Calculated properties

crystal	system	functional	remark	result
a bilayer of MoSiGeN4 (N-Si-N-Mo-N-Ge-N from the bottom) on MoSi2N4 with its upper layer shifted 5/6 of the cell's long diagonal from AbBcBbA AcCbCcA stacking	sites lettered from the bottom, anions in capitals, strained to a common lattice, AbBcBbA BaAcAaB is at 1/3	r²SCAN+rVV10	not checked against measurements	ΔE relative to AbBcBbA BaAcAaB stacking 64.63 meV per unit cell; vdW gap d_vdW (atomic plane to atomic plane) 3.291 Å; potential step (top vacuum minus bottom vacuum) -581.0 mV
antiparallel bilayer of MoGe2N4 in AbBcBbA CbBaBbC stacking	sites lettered from the bottom, anions in capitals	rev-vdW-DF2	not checked against measurements	ΔE relative to AbBcBbA BaAcAaB stacking 38.92 meV per unit cell; vdW gap d_vdW (atomic plane to atomic plane) 3.007 Å; interlayer C-mode frequency (rigid-layer approximation) 9.4 cm⁻¹; ω_LBM (rigid layers) 24.6 cm⁻¹
a bilayer of WSiGeN4 (N-Ge-N-W-N-Si-N from the bottom) on MoSi2N4 midway between AbBcBbA BaAcAaB and AbBcBbA CbBaBbC stacking	sites lettered from the bottom, anions in capitals, strained to a common lattice	DFT-LDA	not checked against measurements	ΔE relative to AbBcBbA BaAcAaB stacking 32.06 meV per unit cell; vdW gap d_vdW (atomic plane to atomic plane) 3.040 Å; potential step (top vacuum minus bottom vacuum) 549.2 mV